Computed values

With PET-OMat-S (machine-learned potential), we obtain for PtPd2Al (P4/mmm) (keeping the PtPd2In lattice) an elastic constant C44 of 55.47 GPa, a VRH Poisson's ratio of 0.346, a polycrystalline longitudinal sound velocity of 3.805 km/s, an aggregate shear-wave velocity VS of 1.847 km/s and a Debye temperature from elastic wave velocities of 242.8 K.

With PET-OMAD-S (machine-learned potential), we obtain for Sc3Hf2N4 (R-3m) an elastic constant C44 of 53.04 GPa, a VRH Poisson's ratio of 0.275, a polycrystalline longitudinal sound velocity of 5.955 km/s, an aggregate shear-wave velocity VS of 3.315 km/s and a Debye temperature from elastic wave velocities of 472.5 K.